First-principles data

a-SiO2 with a free-OH surface coverage of 1.4 groups/nm², etch step (*O)SiF3 + HF(g) → *OH + SiF4(g) (HF breaking the last Si-O back bond; once the site has reacted with 2 HF), Si center with bond distances of 1.56, 1.57 and 1.58 Å to F and 1.59 Å to O before reaction, 1.59 Å bond cleaved, 1.45 nm² simulation cell
functional: r2SCAN+rVV10
remark: one patch of a glass that a learned potential made; one site of one small amorphous model; the surface is metastable, as it has a lower form
bond length d_O–H in the product for the bond formed in the reaction: 0.96 Å